At the ωB97M(2)//PBE0-D3(BJ) level, the gas-phase reaction Y(NHMe)3 → YH(NHMe)2 + HN=CH2 (remark: not checked against measurements) shows a 298 K reaction enthalpy of 202.7 kJ mol⁻¹.

At the CCSD(T)//ωB97X-D3(BJ) level, the exchange reaction BCl3(g) + AlH3(g) → BHCl2(g) + AlH2Cl(g) (remark: not checked against measurements) shows a ΔHr(T = 298 K) of -93.1 kJ mol⁻¹.

According to PW6B95-D3(BJ)//ωB97X-D3(BJ), the gas-phase reaction Hf(CH3)2Cp2 + Si(O)(OSiH3)2 → Hf(OSi(OSiH3)2(cyclo[CHCHCHCHCH]))(CH3)2Cp (second reactant: a molecular model of a silanone, which is an Si=O; surface modeled: silica) (remark: not checked against measurements) has a ΔHr(T = 298 K) of -226.0 kJ mol⁻¹.

According to ωB97M-V//ωB97X-D3(BJ), the gas-phase reaction Hf(N(CH3)2)4 + SiH3NHSiH3 → Hf(N(SiH3)2)(N(CH3)2)3 + HN(CH3)2 (second reactant: a molecular model of an imide bridge; surface modeled: silicon nitride) (remark: not checked against measurements) has a ΔHr(T = 298 K) of -32.5 kJ mol⁻¹, a Gibbs free energy change for the reaction at 100 °C and 1 bar of -26.4 kJ mol⁻¹, a Gibbs free energy change for the reaction at 200 °C and 1 bar of -25.5 kJ mol⁻¹, a Gibbs free energy change for the reaction at 300 °C and 1 bar of -24.7 kJ mol⁻¹ and a Gibbs free energy change for the reaction at 400 °C and 1 bar of -24.0 kJ mol⁻¹.

At the ωB97M-V//PBE0-D3(BJ) level, the gas-phase reaction TiCl3(NHEt) → TiHCl3 + HN=CHMe (remark: not checked against measurements) shows a 298 K reaction enthalpy of 211.2 kJ mol⁻¹, a free energy change ΔG for the reaction at 298 K, 1 bar of 164 kJ mol⁻¹, a free energy change ΔG for the reaction at 500 K, 1 bar of 129 kJ mol⁻¹ and a free energy change ΔG for the reaction at 700 K, 1 bar of 95 kJ mol⁻¹.

At the ωB97M(2)//PBE0-D3(BJ) level, the gas-phase reaction Al(C2H5)2(dmap) → Al(dmap) + CH3CH2CH2CH3 (dmap: 1-dimethylamino-2-propoxide) (remark: not checked against measurements) shows a ΔHr(T = 298 K) of 126.0 kJ mol⁻¹.

According to PW6B95-D3(BJ)//ωB97X-D3(BJ), the exchange reaction TaF5(g) + AlH3(g) → TaHF4(g) + AlH2F(g) (remark: not checked against measurements) has a ΔHr(T = 298 K) of -17.7 kJ mol⁻¹.

According to ωB97M-V//PBE0-D3(BJ), the gas-phase reaction AsH2(tBu) + HF → AsH2F + isobutane has a 298 K reaction enthalpy of -19.9 kJ mol⁻¹, a free energy change ΔG for the reaction at 298 K, 1 bar of -26 kJ mol⁻¹, a free energy change ΔG for the reaction at 500 K, 1 bar of -30 kJ mol⁻¹ and a free energy change ΔG for the reaction at 700 K, 1 bar of -32 kJ mol⁻¹.

According to r2SCAN-D4//ωB97X-D3(BJ), the homogeneous gas-phase protolytic reaction between NbBr5 and HI producing NbBr4I and HBr (remark: the same calculation in ωB97M-V missed its lab check on transition metals' reaction enthalpies) has a ΔHr(T = 298 K) of 9.1 kJ mol⁻¹.

According to CCSD(T)//PBE0-D3(BJ), the gas-phase reaction BH2OH → BHOH + H (remark: not checked against measurements) has a ΔHr(T = 298 K) of 434.9 kJ mol⁻¹.

At the PBE0-D3(BJ) level, the gas-phase reaction Al(MeCp)Cl2 → AlCl2 + MeCp (remark: not checked against measurements) shows a ΔHr(T = 298 K) of 326.0 kJ mol⁻¹ and an entropy change on reaction at a temperature of 298 K and a pressure of 1 bar of 195 J/(mol K).

At the PW6B95-D3(BJ)//ωB97X-D3(BJ) level, the gas-phase abstraction Rh(cod)Cp + CH3 → Rh(cyclo[CH2CH2CHCHCH2CHCHCH])Cp + CH4 (cod: 1,5-cyclooctadiene) (remark: the same calculation in ωB97M-V missed its lab check on transition metals' reaction enthalpies) shows a ΔHr(T = 298 K) of -79.3 kJ mol⁻¹.

According to ωB97M(2)//PBE0-D3(BJ), the gas-phase reaction Al(CH3CH2CH2CH2)(CH3)2 → Al(C2H5)(CH3)2 + C2H4 (remark: not checked against measurements) has a ΔHr(T = 298 K) of 106.1 kJ mol⁻¹.

At the ωB97M(2)//PBE0-D3(BJ) level, the gas-phase reaction Si(nPr)(OMe)3 + H2O → Si(OH)(OMe)3 + C3H8 shows a 298 K reaction enthalpy of -111.8 kJ mol⁻¹.

At the PBE0-D3(BJ) level, the gas-phase reaction MoF5 + SiH4 → MoHF4 + SiH3F (remark: not checked against measurements) shows a 298 K reaction enthalpy of -22.4 kJ mol⁻¹ and a reaction entropy at a temperature of 298 K and a pressure of 1 bar of 11 J/(mol K).

According to ωB97M-V//ωB97X-D3(BJ), the homogeneous gas-phase protolytic reaction between TiBr4 and HCOOH producing Ti(HCOO)Br3 and HBr (remark: this method missed its lab check on transition metals' reaction enthalpies) has a ΔHr(T = 298 K) of 18.8 kJ mol⁻¹, a Gibbs free energy change for the reaction at 100 °C and 1 bar of 20.6 kJ mol⁻¹, a Gibbs free energy change for the reaction at 200 °C and 1 bar of 20.8 kJ mol⁻¹, a Gibbs free energy change for the reaction at 300 °C and 1 bar of 20.8 kJ mol⁻¹ and a Gibbs free energy change for the reaction at 400 °C and 1 bar of 20.7 kJ mol⁻¹.